Calculated properties

Hg1 Mg1 S3 Te2 Zn3 (Cm, No. 8) by r2SCANh → calculated band gap 1.47 eV
C8 Pb1 Si7 (P-4m2, No. 115) by r²SCAN → lowest ω_opt(Γ) (< 0 if imaginary) 84.31 cm⁻¹, orientation-averaged phonon thermal conductivity at 300 K 136.8 W m⁻¹ K⁻¹, κL (⊥ c, 300 K) 188.1 W m⁻¹ K⁻¹, κL along the c axis at 300 K 34.44 W m⁻¹ K⁻¹, orientation-averaged phonon thermal conductivity at 300 K for isotopically pure material 151.4 W m⁻¹ K⁻¹
Sr-Pd-Cu compound Sr2PdCu (R3m, No. 160), biaxially strained by -3% in the (11-20) plane by r²SCAN → lowest ω_opt(Γ) (< 0 if imaginary) 72.61 cm⁻¹
Cs2Ag2ZrS3Se (P1) by r²SCAN → enthalpy of formation -1.24 eV/atom
MoWS6 (C2/m) by revTPSS (remark: doubtful: it includes the strain energy of another functional's geometry) → MoS3–WS3 mixing energy (Imma endmembers as reference) -1.740 meV per atom
CuAg7S4 (copper silver sulfide) (Cm, No. 8) by HSE06+D3(BJ) (remark: doubtful: the cell and its end members may not have kept one structure) → Cu2S–Ag2S mixing energy (C2/m endmembers as reference) -4.518 meV per atom
Al1 As1 In2 P2 (P3m1, No. 156) by LDA → electron band mass 0.06 m0
HgBe3S2Se2 (Cmm2) by evGW@r2SCAN → calculated band gap 3.28 eV
In3GaAlP5 (indium gallium aluminum phosphide) (R3m, No. 160) by PET-MAD-S 1.6 (machine-learned potential) (remark: without LO-TO splitting) → ω_max(Γ) 445 cm⁻¹
BaAlGaSe4 (barium aluminum gallium selenide) (Ama2, No. 40), +1.5% axial strain in the [001] direction by DD-RSH-CAM → calculated min. direct gap 4.093 eV
Al2 As2 Ga1 Sb1 (P3m1, No. 156) by TASK → hole effective mass (harmonic mean over directions) 0.244 m0
BaSrPdAg (Amm2), +1% biaxial strain in the (001) plane by r2SCAN+SOC → atomic volume 31.6 Å³/atom